AlN(0001), with NH2 on three in four of the top Al atoms and NH3 on the rest, tetrakis(dimethylamido)molybdenum adsorbed, 1.00 nm² cell by r²SCAN+rVV10 (remark: the polar slab has an unscreened field) → d_min(H_mol–H_surf) 2.27 angstrom, net Bader charge on the adsorbed molecule -0.01 e
single F_Si defect in the first atomic layer of Co/Si-terminated CoSi2(110), relaxed F position: off-site by BEEF-vdW on rescaled rev-vdW-DF2 geometries (remark: the same calculation in rev-vdW-DF2 missed its lab check on pure metals) → reaction energy for substituting F for Si, consuming HF(g) and yielding ½ H2(g) and Si(s) 0.00 eV, segregation energy relative to the equivalent site 3.8 Å below the surface (negative if this site is favored) -2.80 eV
OH-terminated amorphous SiO2 (4.1 OH nm⁻²), reaction O-H* + Mo(C6H6)2 → O-Mo(C6H6)(C6H6·H)* at a full inhibitor layer of (dimethylamino)trimethylsilane (bound by SiMe3(NMe2) + H* → SiC3H9* + C2H7N; 2.8 per nm²), surface cell area 1.45 nm², p = 10 Pa by transition-state theory on rev-vdW-DF2//r²SCAN+rVV10 (remark: not checked against measurements; a spectator ligand has slipped on or left its metal; a structure isn't fully relaxed; one patch of a glass that a learned potential made; the product can fall back, so it assumes a further step that takes 1 s; the slab has a lower form; with estimated vibrations) → log10 of the site-normalised net rate (s⁻¹) at 150 °C, parallel reactions not considered -36.5, log10 of the site-normalised net rate (s⁻¹) at 250 °C, parallel reactions not considered -32.2, log10 of the site-normalised net rate (s⁻¹) at 350 °C, parallel reactions not considered -29.3
zinc blende gallium antimonide, W interstitial (W_i) by DD-RSH-CAM (remark: a lower state may be missing; a further charge may be stable; this method missed its lab check) → lowest stable charge state 0.00 e
tBuNH2 adsorbed on bare cubic TaN(100), distorted, molecular adsorption, coverage 0.65 nm⁻² by rev-vdW-DF2 (remark: the same calculation in r2SCAN+rVV10 missed its lab check; the thin slab distorts; the surface is metastable, as it has a lower form) → energy of adsorption, negative when adsorption is favorable -1.48 eV
the gas-phase dissociation Ir(EtCp)2 → Ir(EtCp) + EtCp by B2GP-PLYP-D3(BJ)//ωB97X-D3(BJ) (remark: not checked against measurements) → bond cleavage energy at 0 K 4.94 eV
aqueous conversion of [HfF(OH)4(H2O)]⁻ (octahedral, singlet) to [HfF(OH)4(H2O)2]⁻ (pentagonal bipyramidal, singlet), any H2O consumed or released counted as liquid water by r²SCAN-D4/SMD//B3LYP-D4 with no outer waters (remark: not checked against measurements) → standard-state Gibbs free energy change (25 °C) 29.2 kJ/mol
hafnium oxide (HfO2), primary Hf recoil, monoclinic baddeleyite structure, axes a < b < c, β = 99°, bonded to 7 O, 192-atom cell at 0 K, kicked along [1 0.27 -0.19], 39° from pointing at a bonded neighbour, on a line that passes 0.9 Å from the O atom 4.3 Å ahead, one trajectory after a recoil of 11.9 eV by RPBE on r²SCAN geometries (remark: not checked against measurements; may be off, as a trajectory didn't conserve energy well) → excess potential energy ΔE_pot over the pristine lattice at the trajectory's highest-energy snapshot 9.26 eV
3C-silicon carbide, Si-site Fe (Fe_Si) by HSE06 (remark: this method missed its lab check on levels) → PL FWHM (300 K, electron capture, initial charge 0) 0.38 eV
pristine TiN(100), reaction Ru(PhEt)(Et-chd) → Ru(PhEt)* + Et-chd* (Ru(PhEt)(Et-chd) = (1-ethyl-1,4-cyclohexadiene)(ethylbenzene)ruthenium) at a full inhibitor layer of pyridine (bound by pyridine → C5H4N* + ½ H2; 4.5 per nm²), less one molecule per cell,, surface cell area 1.78 nm², p = 10 Pa by transition-state theory on r²SCAN+rVV10 (remark: not checked against measurements; from a constrained structure, not a true saddle; its electronic state is in doubt; the final products' energy is unknown; with estimated vibrations) → log10 of the site-normalised net rate (s⁻¹) at 150 °C, parallel reactions not considered -47.1, log10 of the site-normalised net rate (s⁻¹) at 250 °C, parallel reactions not considered -38.4, log10 of the site-normalised net rate (s⁻¹) at 350 °C, parallel reactions not considered -32.4
ZnH + I channel of gas-phase ZnHI dissociation by ωB97M-V//ωB97X-D3(BJ) (remark: not checked against measurements) → bond cleavage energy at 0 K 3.36 eV
bare W(110), Cl atom (bonded to Hf) of intact adsorbed HfCl4, coverage 0.88 per nm² by r²SCAN+rVV10 → Cl-Hf bond distance 2.34 angstrom, perpendicular height above the outermost heavy atom of the adsorbate-free substrate 4.0 angstrom
amorphous 1:3:2 indium-gallium-zinc oxide, O atom (bonded to 1 In and 2 Ga; 3.57 Å from the defect) at an O vacancy (charge +2; the missing O was bonded to 2 In and 2 Zn; nearest metals In at 2.0 Å, In at 2.2 Å, Zn at 2.7 Å, Zn at 3.2 Å and Zn at 3.7 Å) by LAK on r²SCAN geometries (remark: such values missed their lab check; a learned potential made the glass) → ¹⁷O NMR quadrupolar coupling parameter C_Q 3.95 MHz
bare Cu(111), H2O adsorbed on a full inhibitor layer of trichloro(propyl)silane (bound by Si(nPr)Cl3 → SiC3H7Cl2* + Cl*; 2.0 per nm²), 1.48 nm² cell by rev-vdW-DF2//r²SCAN+rVV10 (remark: r2SCAN+rVV10 missed its lab check on layers' densities and losses; includes a rearrangement of the surface) → molecular ΔE_ads (negative for binding) -0.30 eV
homogeneous gas reaction AlF3 + CH3 → AlF2 + CH3F (abstraction route) by CCSD(T)//ωB97X-D3(BJ) → H(products) − H(reactants) at 298 K 194.0 kJ/mol
cubic boron arsenide in F-43m, As-site Sn (Sn_As), charge state -1 by GGA-PBEsol → Sn-B bond length (4 nearest B atoms) 2.20 angstrom, Sn–B bond-stretching stiffness for each of the 4 B atoms closest to Sn 9.5 eV/Å²
the gas-phase dissociative electron attachment e⁻ + AlMe2(SiMe3) → AlMe2 + SiMe3⁻ by r²SCAN-D4//ωB97X-D3(BJ) (remark: not checked against measurements) → thermodynamic threshold energy at 0 K 2.01 eV
reaction [Cu(H2O)4]⁺ + C3H4N2 ⇌ [Cu(C3H4N2)(H2O)3]⁺ + H2O in aqueous solution, ligand, in any protonation state: pyrazole by r²SCAN-D4/SMD//B3LYP-D4 with no outer waters (remark: the same calculation in ωB97M-V/SMD missed its lab check; the method's mean absolute error on like measurements is 8.8 log units) → log10 of the stability constant at 25 °C 7.3
the aqueous cleavage of the Si-F bond of SiH2(SiH3)-F (a cluster model of silicon after a halogen's etch) by acid hydrolysis with H3O⁺, 3 further explicit waters, etchant at 1 mol/L, associative path by DLPNO-CCSD(T)/CBS//B3LYP-D4 plus ωB97M-V/SMD solvation (remark: this method missed its lab check; no saddle was found, so a constrained structure stands in for it; probably too high, as the hydronium must stay beside the bond) → G_rel of the 1st TS (forming Si–O bond, 25 °C, zero at separated reactants) 57.2 kJ/mol
adsorbate-free Rh(111), surface Rh atom (bonded to H and 9 Rh; level with the adsorbate-free surface's top heavy atom; one of 4 alike) beside reacted H2Se (split into Se (on Rh) and 2 × H (on Rh)), areal coverage of 1.01 per square nanometer by PBEsol ΔSCF on r²SCAN+rVV10 geometries (remark: its lab check passed, but had no case like this; other products may be lower) → Rh 3d5/2 binding energy (referenced to the Fermi level, calibrated to one measured line) 306.80 eV, Rh 3d5/2 binding energy shift relative to the substrate peak -0.41 eV
V_O defect in amorphous Ga-Zn oxide, Ga/Zn = 5/1, N = 174 atoms, sample 7, EF − E_CBM = 0, with respect to ½O2 by HSE06 (relaxed in HSE06) (remark: a learned potential made the glass; not checked against measurements) → formation energy of the most stable site plus percolation barrier for migration, charge +2 5.09 eV
a-In-Ga-O (cation ratio In:Ga = 1:1), metal atom (of those within 4 Å) whose 1s level changes most at interstitial H (charge +1) by r²SCAN (remark: such values missed their lab check, which had only other elements; a learned potential made the glass; some sites include a lasting rearrangement of the glass) → mean absolute nuclear quadrupole coupling constant C_Q of indium-115 across 10 sites where that atom is indium 258 MHz, ¹¹⁵In C_Q magnitude (min. of 10 In sites) 154 MHz, ¹¹⁵In C_Q magnitude (max. of 10 In sites) 342 MHz, 1σ variation over 10 In sites in the unsigned ¹¹⁵In NMR quadrupolar coupling C_Q 59 MHz
Cu migration along the hcp Ru (11-23)[1-100] symmetric tilt GB by r²SCAN (remark: this method missed its lab check) → vacancy-mediated migration barrier of substitutional Cu on Ru sites along [1-100], as an Cu–vacancy pair 1.23 eV, vacancy-mediated migration barrier of substitutional Cu on Ru sites along [11-2-2], as an Cu–vacancy pair 1.33 eV, Em of the Cu interstitial/interstitialcy along [1-100] 0.50 eV, Em of the Cu interstitial/interstitialcy along [11-2-2] 1.25 eV
SiF2N(CH3)2* → N(CH3)2* + SiF2* on the Si-terminated C49-TiSi2(021) surface (a < c < b) by harmonic transition-state theory on rev-vdW-DF2 (remark: this method missed its lab check on barriers) → log10 kf(200 °C) in s⁻¹ 6.4, log10 kf(300 °C) in s⁻¹ 7.8, log10 kf(400 °C) in s⁻¹ 8.7, log10 kb (s⁻¹ per site, unit coverages) at 300 °C 5.4